At the hybrid DFT (HSE06) level, a (10-11) film of Pd7Ag2 (about 11 Å thick ({311} on the underlying cubic axes), with Cd for the outermost Ag) shows a work function of 4.65 eV.
According to hybrid DFT (HSE06), a sheet of HfPbS2Te2 (remark: doubtful: this k-mesh is coarse for a metal) has a work function of 5.85 eV.
According to DFT (PBEsol), a Cu4ScP2(11-20) slab (R-3m) (5.9 Å thick film) has a work function of 4.67 eV.
At the hybrid DFT (HSE06) level, a PtCuSb(110) slab (F-43m) (8.6 Å thick film) shows a work function of 4.94 eV.
At the DFT (r2SCAN) level, a ScBaP(100) slab (P4/nmm) (10.5 Å thick film) shows a work function of 2.92 eV.
At the BEEF-vdW level, an Al2AsSb(010) slab (R-3m) (9.5 Å thick film) shows a work function of 4.48 eV.
At the hybrid DFT (HSE06) level, a CuMo(110) slab (P4/mmm) (5.4 Å thick film) shows a work function of 4.03 eV.
According to hybrid DFT (HSE06), the (010) surface of CaPtAl (Pbcm) (11.3 Å film) has a work function of 3.35 eV.
According to DFT (r2SCAN), a SnZrHf(10-10) slab (P-62m) (13.3 Å thick film) has a work function of 3.86 eV.
According to DFT (PBEsol), the (110) surface of Hf3Cu (P4/mmm) (6.6 Å film) has a work function of 3.98 eV.
At the hybrid DFT (HSE06) level, a ScGdGe(100) slab (I4/mmm) (8.4 Å thick film) shows a work function of 3.40 eV.
According to rev-vdW-DF2, a Ga2Zn2MgBa(11-20) slab (P-3m1) (8.8 Å thick film) has a work function of 3.63 eV.
According to hybrid DFT (HSE06), a chromium aluminium carbide(11-20) slab (R-3m) (4.2 Å thick film) has a work function of 4.11 eV.
At the hybrid DFT (HSE06) level, a Ga3VNb4(101) slab (I4/mcm) (4.4 Å thick film) shows a work function of 3.86 eV.
According to SG4, a Cu6TaTi2(11-20) slab (P6/mmm) (10.9 Å thick film) has a work function of 4.76 eV.
According to DFT (r2SCAN), a W6V7(10-11) slab (R-3m) (4.2 Å thick film) has a work function of 4.30 eV.
At the WC level, a LaCa5N4(010) slab (C2/m) (5.4 Å thick film) shows a work function of 1.10 eV.
At the DFT (r2SCAN) level, an AlCu3Ti2(10-10) slab (P63/mmc) (8.5 Å thick film) shows a work function of 3.97 eV.
At the hybrid DFT (HSE06) level, a VTi3O8(001) slab (Immm) (9.7 Å thick film) shows a work function of 5.82 eV.
At the hybrid DFT (HSE06) level, a (10-10)-oriented film of CuNi2Co2 (roughly 8 angstroms thick, using the ordered phase's crystallographic axes, outermost nickel atoms replaced by platinum) (remark: doubtful) shows a work function of 4.29 eV.
At the DFT (r2SCAN) level, a FeRu2Ta(110) slab (Fm-3m) (4.3 Å thick film) shows a work function of 4.52 eV.
At the hybrid DFT (HSE06) level, a Rh2YB2C(100) slab (I4/mmm) (5.6 Å thick film) shows a work function of 4.23 eV.
According to DFT (r2SCAN), an In2AgSc3(10-10) slab (P-3m1) (4.3 Å thick film) has a work function of 3.57 eV.
At the HISS level, the (11-20) surface of Hf2AlN (R-3m) (9.5 Å film) shows a work function of 3.29 eV.
At the DFT (PBEsol) level, a (10-10)-oriented film of Al6Cu3Sr2 (roughly 13 angstroms thick, using the ordered phase's crystallographic axes, outermost copper atoms replaced by silver) shows a work function of 3.25 eV.
At the DFT (r2SCAN) level, the (010) surface of RuSnSe (P21/c) (9.4 Å film) shows a work function of 4.54 eV.
At the BLYP level, a (010)-oriented film of CdPt2Ca2 (thickness ~9 Å, Ni replacing the outermost Pt atoms) shows a work function of 2.30 eV.
At the hybrid DFT (HSE06) level, a Mo4V(010) slab (C2/m) (4.4 Å thick film) shows a work function of 4.53 eV.
At the DFT (PBEsol) level, the (110) surface of W2MoGe3Si3 (I4mm) (9.2 Å film) shows a work function of 4.43 eV.
According to r2SCAN+SOC, an Ag3Te(0001) slab (P63/mmc) (9.5 Å thick film) has a work function of 4.23 eV.
According to hybrid DFT (HSE06), an InPt5(010) slab (Cmmm) (6.0 Å thick film) has a work function of 5.52 eV.
At the DFT (r2SCAN) level, a (101)-oriented film of Zn3Au2Ni (≈9-Å-thick layer, indices in the ordered crystal's lattice basis) shows a work function of 4.33 eV.